We ran HSE06 on r2SCAN geometries on 1/2[1-10](111) slip in gallium phosphide (space group F-43m) (shuffle set, p = 10×10²⁰ cm⁻³) (remark: not checked against measurements) and found that its unstable SFE with out-of-plane relaxation only is 1515 mJ/m².

We ran RPBE on r2SCAN geometries on slip by 1/3[11-20] on (0001) in TiSi2 (space group P6222) (between atomic planes 2.19 Å apart) (remark: not checked against measurements) and found that its unstable stacking-fault energy, also relaxed sideways is 1212 mJ/m².

When 1/2[1-10](111) slip in silicon carbide (space group F-43m) (shuffle set) is calculated with LDA on r2SCAN geometries (remark: not checked against measurements), the unstable SFE with out-of-plane relaxation only is 3839 mJ/m².

When slip by [001] on (110) in CoAl (space group Pm-3m) is calculated with RPBE on r2SCAN geometries (remark: not checked against measurements), the unstable SFE with out-of-plane relaxation only is 1768 mJ/m².

When 1/2[1-10](111) slip in zinc selenide (space group F-43m) (on the shuffle plane, 3% out-of-plane compression, constant-stress work term included) is calculated with HSE06 on r2SCAN geometries (remark: not checked against measurements), the unstable SFE with out-of-plane relaxation only is 846 mJ/m².

When slip by [100] on (001) in GeO2 (space group P42/mnm) (between atomic planes 1.44 Å apart) is calculated with HSE06 on r2SCAN geometries (remark: not checked against measurements; the crystal came apart on this path, so it's no barrier to slip), the unstable stacking-fault energy, also relaxed sideways is 4649 mJ/m².

When 1/3[11-20](0001) slip in vanadium aluminum carbide (space group P6$_3$/mmc) (interplanar spacing 2.16 Å at the slip plane) is calculated with PBEsol on r2SCAN geometries (remark: not checked against measurements), the unstable stacking-fault energy, also relaxed sideways is 1011 mJ/m².

When 1/2[1-11](110) slip in molybdenum disilicide (space group I4/mmm) (interlayer gap 2.25 Å at the cut, equibiaxial tensile strain of 2% within the slip plane) is calculated with LDA on r2SCAN geometries (remark: not checked against measurements), the unstable SFE with out-of-plane relaxation only is 2275 mJ/m².

When slip by 1/2[110] on (001) in InP (space group F-43m) (between atomic planes 1.48 Å apart) is calculated with HSE06 on r2SCAN geometries (remark: not checked against measurements), the unstable SFE with out-of-plane relaxation only is 2054 mJ/m².

When slip on (011) with slip vector [100] in tungsten disilicide (space group I4/mmm) (glide-plane interlayer distance 1.00 Å, stretched 3% perpendicular to the slip plane, enthalpy at that constant normal stress) is calculated with LDA on r2SCAN geometries (remark: not checked against measurements), the unstable SFE with out-of-plane relaxation only is 1585 mJ/m².

We ran HSE06 on r2SCAN geometries on 1/6[11-2](111) slip in boron arsenide (space group F-43m) (glide set, n = 2×10²⁰ cm⁻³) (remark: not checked against measurements) and found that its unstable SFE with out-of-plane relaxation only is 2605 mJ/m² and its generalised stacking fault energy at complete slip, with relaxation restricted to the normal direction is 58.7 mJ/m².

We ran LDA on r2SCAN geometries on 1/2[1-10](110) slip in calcium fluoride (space group Fm-3m) (interplanar spacing 1.92 Å at the slip plane) (remark: not checked against measurements) and found that its unstable SFE with out-of-plane relaxation only is 1581 mJ/m².

We ran PBEsol on r2SCAN geometries on slip on (010) with slip vector [100] in zirconium disilicide (space group Cmcm) (slip cut through an interlayer gap of 1.54 Å, lattice constants b > a > c) (remark: not checked against measurements) and found that its unstable SFE with out-of-plane relaxation only is 2329 mJ/m².

We ran RPBE on r2SCAN geometries on 1/2[1-10](111) slip in cobalt disilicide (space group Fm-3m) (interlayer gap 1.57 Å at the cut, equibiaxial tensile strain of 2% within the slip plane) (remark: not checked against measurements) and found that its unstable stacking-fault energy, also relaxed sideways is 1192 mJ/m².

We ran PBEsol on r2SCAN geometries on 1/3[-12-10](10-10) slip in beryllium oxide (space group P6$_3$mc) (1.55 Å between the planes across the cut, both in-plane directions shortened by 2%) (remark: not checked against measurements) and found that its unstable stacking-fault energy, also relaxed sideways is 2416 mJ/m².

We ran LDA on r2SCAN geometries on 1/2[1-10](111) slip in indium antimonide (space group F-43m) (glide-set plane) (remark: not checked against measurements) and found that its unstable stacking-fault energy, also relaxed sideways is 942 mJ/m².